r2SCAN predicts that Co₂Ni₂Ga (R-3m) has a nearest-neighbour spacing d(Co–Co) of 2.41 Å, a nearest-neighbour Co–Ga distance of 2.44 Å and a nearest-neighbour Ni–Ga distance of 2.44 Å.

r2SCAN gives BaRhZnIn2 (P4/mmm) a bulk modulus −V(∂P/∂V) of 63.0 GPa.